When Cl<sub>Te</sub>-V<sub>Zn</sub> in TeZn (No. 216) (charge -1, C3v symmetry, local vibrational mode: the only one, mostly of atoms other than the defect's Cl, in a phonon gap) is calculated with HSE06 at r2SCAN's lattice (remark: its lab check passed, but had no case like this), the harmonic mode frequency ω (64-site supercell, Brillouin zone sampled at one point) is 151 cm^-1. We ran r2SCAN-D4/SMD//B3LYP-D4 on Si–N bond cleavage by F⁻ in the silicon nitride cluster model Si(OH)<sub>3</sub>-NHSiH<sub>3</sub> in aqueous solution (explicit solvation by 4 further H2O, 1 mol dm⁻³ etchant, by an associative mechanism) (remark: this method missed its lab check; ωB97M-V's Si-N barriers are far below those from measured etch rates) and found that its overall free-energy barrier ΔG‡ (25 °C, largest climb from the reactants or any earlier minimum) is 42.3 kJ/mol and its log10 of the per-bond transition state theory rate in s⁻¹ at 25 °C in 1 M etchant is 5.4. We ran r2SCAN with HSE06 band edges on interstitial Li in YAG (Y3Al5O12) (Ia-3d) (with the pure elements as reservoirs) (remark: a lower state may be missing; not checked against measurements) and found that its formation energy for E<sub>F</sub> in the middle of the band gap is -0.03 eV and its most stable charge state with the Fermi level at midgap is 1 e. We ran DFT-r2SCAN on an O atom (bonded to 3 Ga; 3.43 Å from the defect) at interstitial H (charge -1; as a hydroxyl; nearest metals Ga at 2.4 Å, Ga at 2.4 Å, Ga at 2.9 Å, Ga at 3.3 Å and Ga at 3.4 Å) in amorphous-phase Ga<sub>2</sub>O<sub>3</sub> (remark: not checked against measurements; a learned potential made the glass; metals trap two of the electrons; includes a lasting rearrangement of the glass; without the cell's charged background, about 0.2 eV higher per unit of positive charge; with the core hole its sign may differ) and found that its initial-state chemical shift of the O 1s binding energy from its mean in the defect-free film is 0.30 eV and its O 1s BE shift (initial state only, same atom, defective minus pristine) is 0.09 eV. We ran HISS + one-dimensional multiphonon theory with HSE06 coupling on Ge<sub>Ga</sub>-V<sub>Ga</sub> in α-GaN (M<sub>tot</sub> = 1 μ_B at q = -1, M<sub>tot</sub> = 0 μ_B at q = -2) (remark: such values missed their lab check badly, and real capture can be far faster) and found that its direct NMP electron capture cross section, 300 K, charge state -1 is 4.1e-21 cm². When gaseous CoCl(NH2) (name: amidochlorocobalt) is calculated with G0W0@ωB97X-D3(BJ)//ωB97X-D3(BJ) (remark: not checked against measurements), the binding energy of occupied level 19, counted from the highest, with levels of like energy grouped is 16.7 eV, the binding energy of occupied level 20, counted from the highest, with levels of like energy grouped is 23.8 eV and the binding energy of occupied level 21, counted from the highest, with levels of like energy grouped is 26.4 eV. We ran DFT-r2SCAN on an O atom (bonded to 3 In and 1 Zn; 3.42 Å from the defect) at an O vacancy with one H 2.6 Å away (charge -1; as H on metal; the missing O was bonded to 3 In and 1 Zn; the metals nearest to the vacant site are Ga at 1.7 Å, In at 1.7 Å, In at 2.5 Å, In at 2.9 Å and Zn at 3.2 Å) in a-InGaZnO (In:Ga:Zn = 4:1:1) (remark: such values missed their lab check; a learned potential made the glass; metals trap two of the electrons, and in HSE06 such forms are almost never as stable as charge +1) and found that its C_Q (e²qQ/h) of ¹⁷O is 2.19 MHz and its EFG tensor asymmetry is 0.82. We ran DFT-r2SCAN on As replacing Si at the (211) twin in C11b-structured MoSi<sub>2</sub> (1 solute atom per 0.85 nm²) (remark: not checked against measurements) and found that its impurity segregation energy at the most favourable site with respect to a substitutional lattice site in bulk MoSi<sub>2</sub> (negative = exothermic) is -0.44 eV. We ran RPBE//rev-vdW-DF2 on the reaction 5 Ti(C6H6)2(g) + 3/2 Si3H8(g) → Ti5Si3(s) + 10 C6H6(g) + 3 H2(g) + 3/2 SiH4(g) (remark: this method missed its lab check, putting depositions too far uphill) and found that its ZPE-uncorrected reaction energy (electronic energies only) is -8.58 eV, its free energy change of the reaction at 200 °C, 1 bar of each gas is -13.19 eV, its free energy change of the reaction at 300 °C, 1 bar of each gas is -14.13 eV and its free energy change of the reaction at 400 °C, 1 bar of each gas is -15.07 eV. We ran r2SCAN+rVV10 on an isolated W adatom at the B-type step (triangular microfacet) on Ir(111) (remark: this method missed its lab check on metal adatoms; the adatom is metastable, as it's lower once it enters or rearranges the surface; the program warned about an electronic state) and found that its E<sub>ads</sub> at the step foot (vs. free atom, negative = bound) is -7.849 eV. When P<sub>Si</sub>-Ti<sub>Si</sub> in 4H-CSi (4H polytype, charge 0, spin 1/2, on the quasi-cubic site of Si and the quasi-cubic site of Si, about C1 symmetry, nucleus: Si with 4 C at 1.84 to 1.91 Å, 3.02 Å from the atom with the most spin) is calculated with DFT-HSE06, the Voronoi spin population of the atom is 0.008 electrons, the l = 0 projected spin population in the atom's PAW sphere is 0.004 electrons, the atomic p spin population ρ<sub>p</sub> (PAW sphere) is 0.002 electrons and the d-orbital spin population in the atom's PAW sphere is 0.002 electrons. We ran HSE06 on r2SCAN geometries on a single interstitial K atom in a-HfO<sub>2</sub> (charge: +1, configurational average over supercells) (remark: not checked against measurements; a learned potential made the glass; a lower path may be missing; may be too low, as a lower state was found) and found that its energy barrier to migrate 10 Å from the most stable site is 4.45 eV. When N<sub>O</sub>-V<sub>Al</sub> in theta-Al<sub>2</sub>O<sub>3</sub> (charge -2, spin 1, on the Al site with 4 O at a mean 1.77 Å and the O site with 3 Al at a mean 1.83 Å, about Cs symmetry, nucleus: Al with 4 O at 1.75 to 1.81 Å, 4.05 Å from the atom with the most spin) is calculated with DFT-HSE06 (remark: the isotropic part lacks core polarization), the ²⁷Al Fermi contact coupling A<sub>iso</sub> is 5.18 MHz and the ²⁷Al dipolar hyperfine coupling b (A<sub>∥</sub> = a<sub>iso</sub> + 2b) is 0.75 MHz. We ran DD-r2SCAN on Al<sub>Ge</sub>-V<sub>Ge</sub> in diamond-cubic Ge (lowest formation energy configuration for each q) and found that its relaxation volume in charge state -2 with the Fermi level at the valence band maximum is -26.5 Å^3, its relaxation volume for q = -2, E<sub>F</sub> at the CBM is -41.9 Å^3, its biaxial strain coefficient of the defect formation energy ((001) plane, tensile positive), lowest value over all orientations, charge state -2, Fermi energy at the valence-band edge is 134 meV/%, its largest (most positive) strain derivative of the formation energy among defect orientations, (001) biaxial tension, charge state -2, Fermi level at the valence band maximum is 171 meV/%, its rate of change of the formation energy with uniaxial-stress tensile strain along [110], q = -2, Fermi energy at the valence band edge, lowest value over orientations is -19 meV/% and its maximum strain derivative of the defect formation energy over orientations, uniaxial tension along [110], charge state -2, Fermi level at the VBM is 151 meV/%. When the band of the O-H stretch of weakly hydrogen-bonded OH bonded to Si (one mode per cell) at the reacting site after the step O-H* + SiH2I2 → O-SiH2I* + HI on low-cristobalite SiO<sub>2</sub>(101) (single-silanol coverage: 4.9 nm⁻²) (A<sub>cell</sub> = 1.6 nm²) is calculated with rev-vdW-DF2 (remark: such values missed their lab check in r2SCAN+rVV10; the product may have lower forms), the harmonic frequency is 3542 cm^-1. When an O atom (bonded to 2 Ga and 1 Zn; 3.54 Å from the defect) at an O vacancy (charge +2; the missing O was bonded to 1 Ga and 3 Zn; nearest metals Zn at 2.1 Å, Zn at 2.3 Å, Ga at 2.9 Å, Zn at 2.9 Å and Zn at 3.4 Å) in amorphous In-Ga-Zn oxide (In:Ga:Zn = 1:1:2) is calculated with HSE06 on r2SCAN geometries (remark: such values missed their lab check; a learned potential made the glass), the C_Q (e²qQ/h) of ¹⁷O is 4.76 MHz. When InP (F-43m) at a substitutional Sn doping level of 6.1×10²⁰ cm⁻³ (P-site dopant fraction x = 3.12%) (neutral dopant repeated periodically, cell clamped at the dopant-free r2SCAN+rVV10 lattice, SO coupling ignored) is calculated with LAK on r2SCAN geometries (remark: not checked against measurements; its carriers are neither clearly free nor bound; the valence band edge is ill-defined), the calculated ε̄_p(min) − E<sub>V</sub> of the in-gap Sn p level, minority spin is 0.16 eV, the calculated bottom of the minority-spin tin p level in the gap above the valence band edge is -0.05 eV, the calculated top of the minority-spin Sn p level in the gap above the valence band edge is 0.33 eV, the filling fraction of the minority-spin Sn p state in the bandgap is 82 % and the localisation on Sn of the minority-spin Sn p defect level in the gap is 28 %. We ran DFT-r2SCAN on cubic BN (F-43m) doped with Ge on 1.56% of the N sites (1.3×10²¹ cm⁻³) (ordered doping, neutral 3m-symmetry centers, lattice parameters constrained to undoped r2SCAN values, excluding spin-orbit coupling) (remark: not checked against measurements; another form is close in energy, and other methods may prefer it) and found that its dopant-induced VB edge shift (host-core reference) is -0.174 eV, its spectral weight retained by the valence band edge is 84 %, its atom-projected weight of Ge at the valence band edge E<sub>V</sub> is 1.4 %, its minority-spin VBM minus majority-spin VBM is 0.022 eV, its doping-induced conduction band edge shift (aligned at the host cores) is 0.012 eV and its remaining spectral weight at the bottom of the conduction band is 98 %. When Ge<sub>Al</sub> in AlSb (No. 216) (q = -1, Ge relaxed off-site to a vacancy–interstitial-like geometry, no electron–phonon scattering, defect density 1e20 cm⁻³, T = 300 K, relaxation time approximation) is calculated with PBEsol (partly with r2SCAN force constants) + T-matrix and Boltzmann transport (remark: the same calculation in r2SCAN missed its lab check on dopants that give free carriers; the defect's scattering is probably a little low; from a small supercell, whose images affect the defect strongly), the cut-off frequency below which phonon modes account for 50% of the lattice heat conduction is 0.81 THz and the phonon mean free path at 50% cumulative thermal conductivity is 540 nm. We ran G0W0@ωB97X-D3(BJ)//ωB97X-D3(BJ) on gaseous Mn(O2CH)2 (name: bis(formato)manganese) (remark: not checked against measurements) and found that its binding energy of occupied level 7, counted from the highest, with levels of like energy grouped is 12.9 eV, its binding energy of occupied level 8, counted from the highest, with levels of like energy grouped is 13.4 eV, its binding energy of occupied level 9, counted from the highest, with levels of like energy grouped is 13.5 eV, its binding energy of occupied level 10, counted from the highest, with levels of like energy grouped is 13.6 eV, its binding energy of occupied level 11, counted from the highest, with levels of like energy grouped is 15.8 eV and its binding energy of occupied level 12, counted from the highest, with levels of like energy grouped is 16.5 eV. We ran optB88-vdW//rev-vdW-DF2 on an adlayer of SiH on Rh(100) (1.16 nm² cell) (remark: lies above a mixture of thinner and denser layers in rev-vdW-DF2) and found that its mean energy of formation per adsorbate from SiH<sub>4</sub>(g) and H<sub>2</sub>(g) at 2.6 per nm² is -2.45 eV. When a single W adatom on the Ru_0.75Zr_0.25 top layer of Ru(0001) is calculated with RPBE (remark: not checked against measurements; the added element's arrangement is assumed), the hopping diffusion barrier E<sub>hop</sub> along the lowest-barrier direction is 2.293 eV. We ran r2SCAN+rVV10 on a gain peak (mostly the O-H stretch of hydrogen-bonded OH bonded to two Hf) in the infrared difference spectrum (after less before, reacting groups only, field normal to the surface, 20 cm-1 line width) of the step N-H* + SiMe3(NMe2) → N-SiMe3* + HNMe2 on amine-functionalized monoclinic HfO<sub>2</sub>(001) (3.8 bridging NH<sub>2</sub> per nm², 3.8 bridging OH per nm²) (A<sub>cell</sub> = 1.1 nm²) (remark: such values missed their lab check in r2SCAN+rVV10; the product may have lower forms) and found that its harmonic frequency is 3008 cm^-1. When the oxidation of the Si-Si bond in the silicon cluster model SiH(SiH<sub>3</sub>)(OH)-SiH<sub>3</sub> by H<sub>2</sub>SO<sub>5</sub> in aqueous solution (1 mol dm⁻³ preassociated etchant, 3 further water molecules treated explicitly, oxidation in more than one elementary step) is calculated with LC-ωPBE-D3(BJ)/SMD//B3LYP-D4 (remark: this method missed its lab check), the complexation free energy at 25 °C (reactant complex minus separated reactants) is 14.3 kJ/mol, the Gibbs energy of activation for TS1 measured from the separated reactants (Si-O formation and H transfer, 25 °C) is 66.6 kJ/mol, the G(adduct intermediate) − G(separated reactants) at 25 °C is 40.2 kJ/mol, the Gibbs energy of the second transition state relative to the separated reactants (2 Si-O bonds form, Si-Si breaks, O-O breaks and H transfer, 25 °C) is 110.3 kJ/mol and the ΔG of the product complex vs. separated reactants (25 °C) is -513.5 kJ/mol. We ran DFT-HSE06 on N_O near the SiO<sub>2</sub>/GaN heterointerface on the polar faces (amorphous SiO<sub>2</sub> on GaN(000-1) (N face), interface no. 2, 1.2 Å from the interface into the SiO<sub>2</sub>, site with 2 Si nearest neighbours) (remark: one site in one model) and found that its net magnetic moment (spin only) in charge state +1 is 0.00 μ_B, its nearest-neighbour distance of the N atom (N–N), q = +1 is 1.477 Å and its partial charge of the nitrogen atom from intrinsic atomic orbitals, charge state +1 is -0.77 e. We ran DFT-r2SCAN on an O atom (bonded to 4 Zn; 2.99 Å from the defect) at interstitial H (charge +1; as a hydroxyl; nearest metals Zn at 2.5 Å, Zn at 2.5 Å, Zn at 2.6 Å, Zn at 2.8 Å and Zn at 2.9 Å) in Ga-Zn-O in the amorphous phase (Ga:Zn at. ratio 1:5) (remark: such values missed their lab check; a learned potential made the glass; includes a lasting rearrangement of the glass) and found that its C_Q (e²qQ/h) of ¹⁷O is 2.04 MHz and its EFG tensor asymmetry is 0.84. We ran DFT-HSE06 on Li<sub>Zn</sub>-Mg<sub>Zn</sub> in GaInO<sub>4</sub>Zn (No. 10) (Ga and Zn ordered in rows, charge +1, spin 1, about Cs symmetry, nucleus: Ga with 4 O at 1.84 to 1.87 Å, 2.67 Å from the atom with the most spin, mean of 2 alike) (remark: the isotropic part lacks core polarization) and found that its ⁶⁹Ga principal hyperfine coupling constant (smallest in magnitude) is -17.5 MHz, its intermediate-magnitude principal value of the ⁶⁹Ga hyperfine tensor is -18.1 MHz and its principal value of A(⁶⁹Ga) with the greatest magnitude is -18.4 MHz. We ran optB88-vdW//rev-vdW-DF2 on the reaction AlH(N(CH3)2)* → Al(N(CH3)2)* + H* on Al/Cu-terminated η2-CuAl(001) (axes b < c < a) (remark: the same calculation in rev-vdW-DF2 missed its lab check) and found that its activation barrier relative to the adsorbed reactant is 0.83 eV. We ran DFT-r2SCAN on ordered Sn-for-In substitution (1 per 8 In sites) in InP (No. 216) (F-43m In<sub>7</sub>SnP<sub>8</sub> cell, zero net charge, (111)[11-2] shear deformation with all other strains free to relax) and found that its relative volume change at 1.4% shear strain is 0.0 %, its relative volume change at 3.5% shear strain is -0.1 %, its relative volume change at 7% shear strain is -0.4 %, its relative volume change at 10.5% shear strain is -0.9 %, its relative volume change at 14% shear strain is -1.5 % and its relative volume change at 17.5% shear strain is -2.1 %. When an O atom (bonded to 2 Ga and 1 Zn; 3.02 Å from the defect) at interstitial H (charge +1; as a hydroxyl; nearest metals Ga at 2.3 Å, Zn at 2.5 Å, Zn at 2.5 Å, Ga at 2.9 Å and Ga at 3.1 Å) in Ga-Zn-O in the amorphous phase (Ga:Zn at. ratio 2:1) is calculated with DFT-r2SCAN (remark: not checked against measurements; a learned potential made the glass; without the cell's charged background, about 0.2 eV higher per unit of positive charge; with the core hole its sign may differ), the initial-state chemical shift of the O 1s binding energy from its mean in the defect-free film is 0.15 eV and the O 1s BE shift (initial state only, same atom, defective minus pristine) is 0.09 eV. We ran a mean-field microkinetic model on RPBE//rev-vdW-DF2 (worse than guessing on published processes) on thermal ALD of NiSi from sequential Ni(CH<sub>2</sub>CHCH<sub>2</sub>)<sub>2</sub> and then SiH<sub>4</sub> pulses on mixed Ni/Si-terminated NiSi(010) (b < a < c axis setting) (doses: 10 Pa for 2 s then 100 Pa for 10 s, with 5 s purges) (remark: this model missed its lab check; growth from the precursor alone may be false; the precursor already loosens a ligand as it lands; the model has no sink for the precursor's carbon, so any that stays limits growth; saturation is unsure, as dense layers rebuild the surface; self-limited growth, off the film's composition, with solid SiC favoured; the precursor alone deposits more if its residues can form a compound) and found that its net Ni GPC at 200 °C is 6.7 atoms/nm² and its net Si GPC at 200 °C is 13 atoms/nm². We ran PBEsol ΔSCF on r2SCAN+rVV10 geometries on a Si atom (in Cl5Si2; bonded to 2 Cl and Si, and to O of the surface) of the adsorbed product of the step O-H* + Si2Cl6 → O-Si(SiCl3)Cl2* + HCl (SiCl3 = trichlorosilyl) on dimerized (100) face of Si<sub>0.5</sub>Ge<sub>0.5</sub>, each dimer carrying OH on its silicon atom and H on its germanium atom, with the OH groups zigzagging from side to side along the row (surface concentration Γ = 0.82 nm⁻²) (remark: not checked against measurements; one random arrangement of the alloy; the product may have lower forms) and found that its Si 2p3/2 core-electron binding energy shift (ΔCEBE) relative to Si bound to 3 Cl and Si in an isolated Si<sub>2</sub>Cl<sub>6</sub> molecule is -1.91 eV.